DFT results

We ran r2SCAN on Cr4 Si3 (space group P-31m) and found that its calculated density is 5.64 g/cm³, its E$_{hull}$ (compound itself excluded from the hull) is 103 meV/atom, its cohesive energy E$_c$ is 4.11 eV atom⁻¹ and its total density of states (TDOS) at E$_F$ is 0.50 per eV per atom.
When Hg3 Mg1 O4 (space group Pmc2$_1$) is calculated with r2SCAN+rVV10, the calculated density is 9.74 g/cm³, the E$_{hull}$ (compound itself excluded from the hull) is 52 meV/atom and the cohesive energy E$_c$ is 2.97 eV atom⁻¹.
We ran r2SCAN on F1 Mg1 P1 Sr1 (space group P-3m1) and found that its calculated density is 3.27 g/cm³, its E$_{hull}$ (compound itself excluded from the hull) is 10 meV/atom and its cohesive energy E$_c$ is 4.24 eV atom⁻¹.
When Sb2SiS5 (space group C2) is calculated with r2SCAN+rVV10, the calculated density is 3.15 g/cm³, the E$_{hull}$ (compound itself excluded from the hull) is 61 meV/atom and the cohesive energy E$_c$ is 3.64 eV atom⁻¹.
We ran r2SCAN+rVV10 on C2 O6 Zr1 (space group C2/c) and found that its calculated density is 2.75 g/cm³ and its cohesive energy E$_c$ is 6.43 eV atom⁻¹.
When Hg2 O5 Zn3 (space group P2$_1$) is calculated with r2SCAN+rVV10, the calculated density is 8.35 g/cm³, the E$_{hull}$ (compound itself excluded from the hull) is 76 meV/atom and the cohesive energy E$_c$ is 3.18 eV atom⁻¹.
We ran r2SCAN+U+rVV10 on Mg1 O5 P1 Sb1 (space group C2/c) and found that its calculated density is 4.47 g/cm³.
When Cr2N (P-31m) is measured, the density is 6.51 g/cm³ (hexagonal, theoretical density). When β-Cr2N (space group P-31m) is calculated with PBEsol, the calculated density is 6.99 g/cm³, the E$_{hull}$ (compound itself excluded from the hull) is -25 meV/atom and the total density of states (TDOS) at E$_F$ is 1.00 per eV per atom.
We ran r2SCAN+rVV10 on Ga2 Pd1 Se4 (space group C2/m) and found that its calculated density is 5.85 g/cm³, its E$_{hull}$ (compound itself excluded from the hull) is 64 meV/atom and its cohesive energy E$_c$ is 3.59 eV atom⁻¹.
We ran r2SCAN+U on honeycomb layered Na$_3$BiNi$_2$O$_6$ and found that its calculated density is 6.02 g/cm³ and its E$_{hull}$ (compound itself excluded from the hull) is -32 meV/atom.
When Co1 Ga1 Ge1 O5 (space group P4/nmm) is calculated with r2SCAN+U, the calculated density is 5.05 g/cm³ and the E$_{hull}$ (compound itself excluded from the hull) is 288 meV/atom.
We ran r2SCAN on La1 N4 Sc1 Sr3 (space group P-1) and found that its calculated density is 4.77 g/cm³, its E$_{hull}$ (compound itself excluded from the hull) is 22 meV/atom and its cohesive energy E$_c$ is 4.79 eV atom⁻¹.